DFT results

| compound | space group | case | method | remark | ionization energy [eV] |
|---|---|---|---|---|---|
| double perovskite OsScCa2O6 | - | (010) slab, 8.4 Å thick | HISS | not the ground state | 6.45 |
| TlF3 | Pnma | (010) surface, 10.6 Å film | DFT-PBEsol | - | 9.64 |
| MnBr2 | P63mc, hexagonal | two-dimensional (2D) nanosheet, layer number N = 1 | DFT-HSE06 | - | 7.19 |
| KInSbH | R3m | (11-20) surface, 11.3 Å film | HISS | - | 4.39 |